According to ωB97X-D3(BJ), gaseous BMe2(NiPr2)⁺ (doublet, cation of: (diisopropylamino)dimethylborane) has a zero-point energy of 7.459 eV.